Calculated properties

According to hybrid DFT (HSE06), a (001)-oriented InGaS2 surface in No. 15 (11.9 Å film) has a computed bandgap of 1.8 eV.
According to hybrid DFT (HSE06), the (010) surface of Pd5Au2Zn2 in C2/m (4.0 Å film) has a computed bandgap of 0.0 eV.